DFT results

Within DFT-r2SCAN, the (100) surface of Mg4P6N12Se (I-43m) (ending in half a plane of P over 2 Mg) is found to have an E_surf of 2.05 J m-2.

The (11-1) surface plane of Ni3Mo2O11Te (C2/m) (top layer O, then O and O, from the bulk band edges) was studied in r2SCAN+U, where its electron affinity χ equals 4.44 eV.